Simulation summary

one-shot HSE06 on r2SCAN+rVV10 orbitals and geometries predicts that a free-standing (110) slab of monoclinic (P21/c) HfO2 with 8 cation layers (with 1 × (3 O replaced by 2 N) on each face per 38 Å² cell) (remark: not checked against measurements; the k-mesh can miss a band edge) has an electron affinity (EA) based on the bulk conduction band edge, averaged over the top and bottom surfaces of 1.25 eV.